Simulation summary

1. perovskite BaZrO3 with 1 Bi for Ba and 1 Na for Ba in 8 formula units, lowest arrangement found, stress-free, space group Pm: PBEsol (remark: not checked against measurements; its force constants are noisier than usual) lowest zone-center optical phonon (40-atom cell, no LO-TO splitting) 38 cm-1, highest zone-center optical phonon (40-atom cell, no LO-TO splitting) 792 cm-1
2. bare beta-Si3N4 (0001), band of the C-H stretch of CH3 bonded to N (the higher in wavenumber of 2 such; one mode per cell) at the reacting site after the step SiMe3(NMe2) → SiMe3* + NMe2*, in-plane cell area of 1.5 nm²: rev-vdW-DF2 (remark: the product may have lower forms) mean length of the stretching bonds 1.103 Å
3. bare β-Ga2O3(010), C atom (in C4H12NSi; bonded to 3 H and Si; one of 2 alike) of reacted SiMe2(NMe2)2 (split into C4H12NSi (on Ga and O) and C2H6N (on Ga)), coverage 0.73 per nm²: PBEsol ΔSCF on r²SCAN+rVV10 geometries (remark: not checked against measurements; the surface is metastable, as it has a lower form; other products may be lower) core-level C 1s binding-energy shift (relative to C bonded to 3 H and Si in gaseous SiMe2(NMe2)2) 0.82 eV
4. bare (001) surface of C54-TiSi2, surface Ti atom (bonded to 7 Si, and to N of the adsorbate; 0.2 Å above the adsorbate-free surface's top heavy atom; one of 2 alike) beside intact adsorbed Ta(NtBu)(NEt2)3, coverage 0.64 × 10¹⁴ cm⁻²: r²SCAN on r²SCAN+rVV10 geometries (remark: the thin slab distorts; the surface is metastable, as it has a lower form; partly dissociated, with a bond stretched by over 18%; at best metastable, as a reacted form is lower; a bond of the surface opens) Bader charge of Ti (ground state) 1.39 e, Bader charge of Ti (with the core hole, counting its charge) 0.98 e, range of the initial-state Ti 2p3/2 shifts over the like atoms (highest less lowest) 0.16 eV
5. interstitial O atom at the asymmetrical (3 -4 0)/(2 -11 10) boundary of a Σ75 (52.2°) bicrystal of CsCl-type NiAl, MLIP stability rank 3/141 (rank 1 most stable), solute coverage 0.81 atoms/nm²: PBEsol (remark: not checked against measurements; counted from an added atom in the bulk, though it's lower there on a host's site; may depend on the cell's size) segregation energy from an interstitial site in bulk NiAl (negative if bound) -1.89 eV
6. H-covered AlN(000-1), reaction GaCH3(g) + H* → GaH(CH3)* (insertion in a surface bond) at a surface N atom, H on three top atoms in four, 1.00 nm² cell: transition-state theory on rev-vdW-DF2//r²SCAN+rVV10 (remark: not checked against measurements) log10 of the rate of crossing the barrier in s⁻¹ (from the gas at 1 Torr, per free site, 1100 °C) 2.6, log10 of the rate of crossing the barrier in s⁻¹ (from the gas at 1 Torr, per free site, 1350 °C) 2.7, log10 of the rate of crossing the barrier in s⁻¹ (from the gas at 1 Torr, per free site, 1600 °C) 2.7, log10 of the rate constant of crossing the barrier in s⁻¹ (from the adsorbed state, 1100 °C) 9.6, log10 of the rate constant of crossing the barrier in s⁻¹ (from the adsorbed state, 1350 °C) 10.2, log10 of the rate constant of crossing the barrier in s⁻¹ (from the adsorbed state, 1600 °C) 10.6
7. Ru(0001) with one fcc-bound H atom per top-layer Ru atom, Cl atom (bonded to Si; one of 2 alike) of intact adsorbed SiCl2, coverage 0.99 × 10¹⁴ cm⁻²: RPBE ΔSCF on r²SCAN+rVV10 geometries (remark: its lab check passed, but had no case like this; a bond of the surface opens) core-level Cl 2p3/2 binding energy (from the Fermi level, calibrated to one measured line) 198.87 eV
8. wurtzite ZnO:Be with 4 Be on the Zn sublattice, 16 formula units per cell, disorder modeled by one quasirandom supercell at zero stress: HSE06 on r²SCAN+rVV10 geometries (remark: not checked against measurements; the rock-salt cell is probably only metastable; the rock-salt cell is far from its ideal form; functionals give different forms of the rock-salt cell; the wurtzite cell's phonons weren't tested) energy relative to the rock-salt phase -321.1 meV per formula unit
9. α-cristobalite SiO2(101) with a single-silanol density of 4.9 nm⁻², loss peak (mostly the O-H stretch of weakly hydrogen-bonded OH bonded to Si; the higher in wavenumber of 2 such) in the infrared difference spectrum (after less before, reacting groups only, field normal to the surface, 20 cm-1 line width) of the step O-H* + Si(nPr)(OMe)3 → O-Si(nPr)(OMe)2* + MeOH, in-plane cell area of 1.6 nm²: r²SCAN+rVV10 (remark: not checked against measurements; the product may have lower forms) infrared intensity lost (per cell, as that of one line of the same height) 11 km/mol
10. GaN (0001) growth surface, 2×2, with N adatoms and H surface coverage, reaction NH2(g) + H* → NH3(g) (abstraction by a radical) at a surface N adatom, A = 1.05 nm² per surface cell: rev-vdW-DF2//r²SCAN+rVV10 (remark: not checked against measurements) reaction energy (from the separated reactants to the separated products) -0.10 eV
11. a-InGaZnO4 (cooling rate 270 K/ps), O atom (bonded to 2 In and 1 Zn; 3.49 Å from the defect) at an O vacancy with one H 3.5 Å away (charge -1; as H on metal; the missing O was bonded to 1 In and 3 Zn; the metals nearest to the vacant site are In at 1.6 Å, In at 1.8 Å, Zn at 2.0 Å, Zn at 3.6 Å and In at 3.9 Å): r2SCAN (remark: not checked against measurements; a learned potential made the glass; metals trap two of the electrons, and in HSE06 such forms are almost never as stable as charge +1; includes a lasting rearrangement of the glass; without the cell's charged background, about 0.2 eV higher per unit of positive charge; with the core hole its sign may differ) initial-state O 1s binding-energy shift (relative to its element's mean in the defect-free film) 0.07 eV, initial-state O 1s binding-energy shift (relative to the same atom without the defect) -0.06 eV
12. gaseous La(SiMe3)Cl2, name: dichloro(trimethylsilyl)lanthanum: B2GP-PLYP-D3(BJ)//ωB97X-D3(BJ) (remark: not checked against measurements) vertical ionization energy 7.60 eV, adiabatic ionization energy 6.84 eV, vertical electron affinity 0.76 eV, adiabatic electron affinity (the anion is rearranged) 1.20 eV, anion vertical detachment energy (the anion is rearranged) 1.50 eV
13. reaction Zr(cyclo[C(CH2)CHCHCHCH])(CH3O)(MeCp)(CH3)* → Zr(CH3O)(MeCp)(CH3)* + cyclo[C(CH2)CHCHCHCH]* on Si-terminated ZrSi2(021) (axes c < a < b): optB88-vdW//rev-vdW-DF2 (remark: this method puts whole depositions too far uphill) reaction energy (each species adsorbed separately) -0.89 eV
14. a-InGaZnO (In:Ga:Zn = 1:4:1), O atom (bonded to 1 Ga and 3 Zn; 3.73 Å from the defect) at an O vacancy holding two H (charge +2; as one H on metal and a hydroxyl; the missing O was bonded to 2 Ga and 1 Zn; nearest metals Ga at 1.8 Å, Ga at 1.9 Å, Zn at 2.6 Å, Ga at 2.9 Å and Ga at 3.7 Å): HSE06 on r²SCAN geometries (remark: such values missed their lab check; a learned potential made the glass) quadrupole coupling C_Q of ¹⁷O 2.38 MHz
15. clean TiN(100) surface, C atom (bonded to 3 F, and to Ti of the surface) of intact adsorbed CF3, coverage 0.86 × 10¹⁴ cm⁻²: RPBE ΔSCF on r²SCAN+rVV10 geometries (remark: its lab check passed, but had no case like this) core-level C 1s binding energy (from the Fermi level, calibrated to one measured line) 289.36 eV
16. amorphous In-Zn-O with In:Zn = 1:3, O atom (bonded to 4 Zn; 3.27 Å from the defect) at interstitial H (charge -1; as a hydroxyl; nearest metals Zn at 2.4 Å, Zn at 2.9 Å, In at 2.9 Å, Zn at 2.9 Å and In at 3.0 Å): LAK on r²SCAN geometries (remark: such values missed their lab check; a learned potential made the glass; it may ionize in a larger cell; metals trap two of the electrons, and in HSE06 such forms are almost never as stable as charge +1; includes a lasting rearrangement of the glass) quadrupole coupling C_Q of ¹⁷O 1.67 MHz
17. one Cd atom on free-standing monolayer 1H-MoSe2 with a vacancy of one Mo and three of its Se neighbours (cut from the upper face): rev-vdW-DF2 on r²SCAN+rVV10 geometries (remark: the same calculation in r2SCAN+rVV10 missed its lab check) binding energy (at its deepest site, against the free atom, positive if bound) 0.88 eV, energy relative to the free atom (at the transition state for passing through) -0.51 eV, energy relative to an adatom on the pristine sheet (at its deepest site) -0.71 eV, energy relative to an adatom on the pristine sheet (at the transition state for passing through) -0.34 eV
18. antipolar Pbca Hf0.5Zr0.5O2 (100) slab in vacuum (6 cation layers), Miller indices referred to a 10.0 × 5.2 × 5.1 Å cell, alternating Hf and Zr planes, 1 O each replaced by 2 Cl per surface per 27 Å² cell: r²SCAN+rVV10 (remark: not checked against measurements) mean cation Bader charge in cation layer 1 (counted from the surface, mean of both faces) 2.57 e, mean cation Bader charge in cation layer 2 (counted from the surface, mean of both faces) 2.67 e, mean cation Bader charge in cation layer 3 (counted from the surface, mean of both faces) 2.67 e
19. HfO2 (space group Pca21), Ti on Hf's site next to interstitial H, charge +2, C1 symmetry: r2SCAN bond length H-O (at the defect) 0.974 Å, distance H···O (to the nearest acceptor that the defect's H faces) 1.852 Å, net spin moment 1 μB
20. FE HfO2(111) (Pca2_1) between (111)-oriented nickel plates with no voltage across them, 6 cation planes thick, fcc Ni strained to fit the film, abrupt single-domain model, polarization counted from cubic fluorite, at the interface that the polarization points toward: r²SCAN+rVV10 (remark: not checked against measurements) areal density of contacts from the film's O to the electrode's Ni 11.1 per nm², shortest length of contacts from the film's O to the electrode's Ni 1.90 Å, mean length of contacts from the film's O to the electrode's Ni 2.06 Å, areal density of contacts from the film's Hf to the electrode's Ni 42.4 per nm², shortest length of contacts from the film's Hf to the electrode's Ni 2.65 Å, mean length of contacts from the film's Hf to the electrode's Ni 3.16 Å
21. Zn4SeS3 (space group P-43m), Sn on Se's site, an ordered alloy, in the growth that favours it most, with chemical potentials relative to the elements of 0 eV for Sn and -1.7 eV for Se: r²SCAN with HSE06 band edges (remark: not checked against measurements) formation energy with Fermi level at valence band top (charge +2) 0.97 eV, formation energy with Fermi level at valence band top (charge +1) 1.42 eV, formation energy with Fermi level at valence band top (charge 0) 2.85 eV, formation energy with Fermi level at valence band top (charge -1) 4.91 eV, formation energy with Fermi level at valence band top (charge -2) 7.63 eV, formation energy with Fermi level in mid gap 2.85 eV
22. iridium monosilicide (space group #62), Na on the Ir site (Na_Ir): RPBE on r²SCAN geometries (remark: not checked against measurements) solution energy (against bulk Na and bulk Ir) 2.38 eV
23. Zn at the Σ11 (332)[1-10] symmetric tilt grain boundary in fcc Cu, replacing Cu, 0.83 solute atoms per nm²: r²SCAN + Landauer transport (remark: this method missed its lab check on pure metals' clean boundaries; may not be converged) specific resistance added to the clean boundary's -0.005 fΩ m², specific resistance 0.177 fΩ m², mean electron reflection probability 16.6 %, Landauer conductance per area 0.9353 ×10¹⁵ S/m²
24. CH2CC(ads) → CHCC(ads) + H(ads) on Ti5Si3(0001) with mixed Si/Ti termination: harmonic transition-state theory on rev-vdW-DF2 (remark: this method missed its lab check on barriers; the program warned about an electronic state) log10 of the forward rate constant in s⁻¹ (200 °C) 4.5, log10 of the forward rate constant in s⁻¹ (300 °C) 5.9, log10 of the forward rate constant in s⁻¹ (400 °C) 7.0, log10 of the backward rate constant in s⁻¹ (300 °C, per site at unit coverages) -4.7
25. Si2N2O on Si(001), Si atom (bonded to 4 N at 1.70 to 1.84 Å; 1.9 Å from the defect's centre; 3.6 Å into the amorphous Si2N2O from the other interface) at an N vacancy (charge +1; 4.6 Å into the amorphous Si2N2O from the interface) in a stack: PBEsol ΔSCF on HSE06 geometries (remark: atoms' shifts narrowly missed their lab check; one small model of the interface; the frozen core made Si's shifts 12% too large in test molecules) core-level Si 2p binding-energy shift (relative to the same atom without the defect) 0.34 eV, initial-state part of the Si 2p shift (relative to the same atom without the defect) 0.46 eV, final-state (screening) part of the Si 2p shift (relative to the same atom without the defect) -0.12 eV
26. HF-induced cleavage of the Si-C bond of SiF3-CH2F in water (cluster model of an as-deposited or plasma-treated low-k film), plus 3 explicit H2O, etchant conc. 1 M, proceeding associatively: DLPNO-CCSD(T)/CBS//B3LYP-D4 plus ωB97M-V/SMD solvation (remark: this method missed its lab check) Gibbs energy barrier at 25 °C (largest rise from the reactants or any minimum reached first, even off the path) 135.9 kJ/mol, log10 of the Eyring rate per bond in s⁻¹ (25 °C, 1 mol/L of etchant) -11.0
27. elementary step Ni(CH2CHCH2)2(ads) → Ni(CH2CHCH2)(CH2CCH2)(ads) + H(ads) on CH2CHCH2-precovered (2.9 nm⁻²) δ-Ni2Si(100) with Ni termination, indexed in the b < a < c setting, in-plane cell area 1.05 nm²: rev-vdW-DF2 (remark: this method missed its lab check on clean surfaces' barriers; the layer rearranges into a higher form than its reference, and a lower one may exist) activation barrier from the adsorbed reactant 1.24 eV, energy of the transition state relative to the gas-phase reactant 0.39 eV
28. one adsorbed Mn atom on an Ir(100) substrate: RPBE (remark: the same calculation in r2SCAN+rVV10 missed its lab check on barriers) hopping diffusion barrier in the easiest direction 0.700 eV
29. Ge (space group Fd-3m), Al on Ge's site at the 90° Shockley partial, Burgers vector 1/6⟨112⟩, line along ⟨110⟩, glide plane (111), core structure: glide set, with the single-period reconstruction, one defect per 16.1 Å of line: r2SCAN distance from Al to its nearest atom (at the core, charge -1) 2.47 Å, Löwdin charge of Al (at the core, charge -1) 0.15 e, distance of its best site from the core's centre (charge -1) 3.5 Å, excess Voronoi volume of its best site in the clean core (charge -1) 7.0 %
30. rutile tin dioxide (space group #136), Cd on the Sn site (Cd_Sn), charge 0, spin 1, about D2h symmetry, nucleus: Cd with 6 O at 2.12 to 2.15 Å, part of the defect, 2.15 Å from the atom with the most spin: HSE06 (remark: the isotropic part lacks core polarization) principal ¹¹¹Cd hyperfine value (smallest in size) 463 MHz, principal ¹¹¹Cd hyperfine value (middle in size) 464 MHz, principal ¹¹¹Cd hyperfine value (largest in size) 485 MHz
31. amorphous In-Ga-O with In:Ga = 1:5, 15 O atoms (those within 4 Å of the defect) at an O vacancy holding one H (charge +1; as H on metal; the missing O was bonded to 3 Ga; nearest metals Ga at 1.8 Å, Ga at 2.0 Å, Ga at 2.1 Å, Ga at 3.1 Å and Ga at 3.6 Å): r2SCAN (remark: not checked against measurements; a learned potential made the glass; without the cell's charged background, about 0.2 eV higher per unit of positive charge) mean initial-state O 1s binding-energy shift (relative to the same atoms without the defect) -0.06 eV
32. 2H-MoS2 (P63/mmc) substitutionally doped with niobium to 5.8×10²⁰ cm⁻³ (3.12% of the molybdenum sites), bulk layered structure, periodically repeated neutral impurities, r2SCAN+rVV10 lattice of the pure host, spin-orbit coupling not included: r²SCAN on r²SCAN+rVV10 geometries (remark: not checked against measurements) Fermi level below the valence band edge (undoped host with as many holes in jellium) 0.320 eV